B1 I3 (P63/m, #176)
functional: r2SCAN+D4
density: 4.09 g/cm³
expt.: density = 3.96 g/cm³ (298 K)

Ag1 Mn1 Te2 (Pna21, #33)
functional: r²SCAN
calculated band gap: 0.0 eV

Bi3 Br9 Ga2 Te3 (Cm, #8)
functional: r2SCAN+D4
net moment: 0.0 μB/atom

Be1 C1 F1 Li1 O3 (P63, #173)
functional: HSE06
calculated least direct gap: 8.52 eV
density: 1.89 g/cm³
energy above competing phases: -4 meV/atom